Calculated properties

Calculations on CoPd3PtNi4 in Fmm2 with EAM (force field) yield a polycrystalline transverse sound velocity of 2.143 km/s and a Debye temperature derived from elastic moduli of 308.0 K.

With PET-MAD-S 1.6 (machine-learned potential), we obtain for monoclinic Na₂Li₂TaNb₃Te₈ in Cm, monoclinic a polycrystalline transverse sound velocity of 2.206 km/s and a Debye temperature derived from elastic moduli of 251.7 K.